{"compound": "cluster of 4 Al atoms on the bare InP(110) surface", "system": "lowest total energy among the structures sampled, no cluster-surface reaction", "method": "rev-vdW-DF2", "remark": "the same calculation in r2SCAN+rVV10 missed its lab check; may include a change of the surface itself; the intact adatom is only metastable; rests on an intact structure that is metastable against reacting with the surface; the flat form isn't level", "cluster binding energy per atom vs. separated adatoms on the surface (positive = bound) [eV]": 0.39, "dissociation energy for loss of one atom as an isolated adatom [eV]": 0.62}
{"compound": "a 4-atom In cluster on monolayer MoSe2", "system": "lowest form found, unreacted with the surface", "method": "r2SCAN+rVV10", "remark": "this method missed its lab check", "cluster binding energy per atom vs. separated adatoms on the surface (positive = bound) [eV]": 0.55, "dissociation energy for loss of one atom as an isolated adatom [eV]": 1.23, "Eb = (E_slab + n E_atom − E_cluster/slab)/n [eV]": 1.76, "energy cost of dividing into two surface-bound clusters with 2 and 2 atoms [eV]": 1.57}
{"compound": "a 5-atom Bi cluster on Rh(111)", "system": "lowest form found, unreacted with the surface", "method": "r2SCAN+rVV10", "remark": "this method missed its lab check; a larger cell may hold a lower, longer shape; the program warned about an electronic state; the slab's magnetism may be an artefact", "cluster binding energy per atom vs. separated adatoms on the surface (positive = bound) [eV]": -0.05, "dissociation energy for loss of one atom as an isolated adatom [eV]": -0.18, "Eb = (E_slab + n E_atom − E_cluster/slab)/n [eV]": 4.29}
{"compound": "Sb_2 adsorbed on C54-phase TiSi₂(001), clean surface", "system": "lowest-energy structure found, surface reactions included", "method": "DFT-PBEsol", "remark": "the same calculation in r2SCAN+rVV10 missed its lab check; it reacts with the surface, and a lower structure may well be missing; the thin slab distorts; the surface is metastable, as it has a lower form", "cluster binding energy per atom vs. separated adatoms on the surface (positive = bound) [eV]": -0.41, "Eb = (E_slab + n E_atom − E_cluster/slab)/n [eV]": 3.95}
{"compound": "3-atom zinc cluster adsorbed on the hydrogen-passivated 4H-SiC(0001) surface (one H per outermost Si)", "system": "lowest total energy among the structures sampled, no cluster-surface reaction", "method": "r2SCAN+rVV10", "remark": "this method missed its lab check", "cluster binding energy per atom vs. separated adatoms on the surface (positive = bound) [eV]": 0.21, "dissociation energy for loss of one atom as an isolated adatom [eV]": 0.50, "per-atom energy with the bulk metal as zero [eV]": 1.38, "Eb = (E_slab + n E_atom − E_cluster/slab)/n [eV]": 0.30}
{"compound": "Re_5 adsorbed on pristine β-Mo₂N(001)", "system": "lowest total energy among the structures sampled, no cluster-surface reaction", "method": "DFT-PBEsol", "remark": "the same calculation in r2SCAN+rVV10 missed its lab check; rests on an intact structure that is metastable against reacting with the surface", "cluster binding energy per atom vs. separated adatoms on the surface (positive = bound) [eV]": 1.15, "dissociation energy for loss of one atom as an isolated adatom [eV]": 2.23, "per-atom energy with the bulk metal as zero [eV]": 1.61, "Eb = (E_slab + n E_atom − E_cluster/slab)/n [eV]": 7.18, "energy cost of dividing into two surface-bound clusters with 3 and 2 atoms [eV]": 3.24}
{"compound": "cluster of 2 Bi atoms on the bare MgO(100) surface", "system": "lowest total energy among the structures sampled, no cluster-surface reaction", "method": "rev-vdW-DF2", "remark": "the same calculation in r2SCAN+rVV10 missed its lab check", "cluster binding energy per atom vs. separated adatoms on the surface (positive = bound) [eV]": 1.22, "dissociation energy for loss of one atom as an isolated adatom [eV]": 2.44, "Eb = (E_slab + n E_atom − E_cluster/slab)/n [eV]": 1.74}
{"compound": "cluster of 3 aluminum atoms on the tungsten (110) surface with half a monolayer of oxygen ordered (2×1) in threefold hollow sites", "system": "lowest-energy structure found, surface reactions included", "method": "DFT-PBEsol", "remark": "the same calculation in r2SCAN+rVV10 missed its lab check; it reacts with the surface, and a lower structure may well be missing", "cluster binding energy per atom vs. separated adatoms on the surface (positive = bound) [eV]": 0.64, "per-atom energy with the bulk metal as zero [eV]": -0.23, "Eb = (E_slab + n E_atom − E_cluster/slab)/n [eV]": 4.04}
{"compound": "cluster of 3 In atoms on the bare GaAs(110) surface", "system": "lowest total energy among the structures sampled, no cluster-surface reaction", "method": "DFT-PBEsol", "remark": "the same calculation in r2SCAN+rVV10 missed its lab check; the flat form isn't level", "cluster binding energy per atom vs. separated adatoms on the surface (positive = bound) [eV]": 0.27, "dissociation energy for loss of one atom as an isolated adatom [eV]": 0.43, "Eb = (E_slab + n E_atom − E_cluster/slab)/n [eV]": 2.34}
{"compound": "6-atom manganese nucleus on clean θ-TaN(0001) (Ta-terminated)", "system": "lowest total energy among the structures sampled, no cluster-surface reaction", "method": "RPBE", "remark": "the same calculation in r2SCAN+rVV10 missed its lab check; a larger cell may hold a lower, longer shape; a cluster changed between flat and heaped in this method; its magnetic state differs between methods", "cluster binding energy per atom vs. separated adatoms on the surface (positive = bound) [eV]": 0.18, "dissociation energy for loss of one atom as an isolated adatom [eV]": 0.39, "Eb = (E_slab + n E_atom − E_cluster/slab)/n [eV]": 3.20, "energy cost of dividing into two surface-bound clusters with 4 and 2 atoms [eV]": 0.70, "energy cost of dividing into two surface-bound clusters with 3 and 3 atoms [eV]": 0.15}
{"compound": "Zn_n cluster (n = 2) on silylated α-cristobalite SiO₂(101) (OSiMe3 coverage 2.4 nm⁻², OH coverage 2.4 nm⁻²)", "system": "lowest total energy among the structures sampled, no cluster-surface reaction", "method": "HSE06+D3(BJ)//r2SCAN+rVV10", "remark": "the same calculation in r2SCAN+rVV10 missed its lab check; an atom lies within the surface; may include a change of the surface itself; includes the cost of raising sunken adatoms to the surface", "cluster binding energy per atom vs. separated adatoms on the surface (positive = bound) [eV]": -0.07, "dissociation energy for loss of one atom as an isolated adatom [eV]": -0.13}
{"compound": "a 5-atom Re cluster on bare wurtzite ZnO(10-10)", "system": "lowest form found, unreacted with the surface", "method": "DFT-PBEsol", "remark": "the same calculation in r2SCAN+rVV10 missed its lab check; rests on an intact structure that is metastable against reacting with the surface", "cluster binding energy per atom vs. separated adatoms on the surface (positive = bound) [eV]": 3.82, "dissociation energy for loss of one atom as an isolated adatom [eV]": 4.77, "per-atom energy with the bulk metal as zero [eV]": 2.91, "Eb = (E_slab + n E_atom − E_cluster/slab)/n [eV]": 5.88}